Task: estimate the HSE06 result for ZnCdSn2As3Sb in P1 (remark: doubtful: it includes the strain energy of another functional's geometry).
Answer: Cd2Sn2As3Sb–Zn2Sn2As3Sb mixing energy (C2 endmembers as reference) 5.566 meV atom⁻¹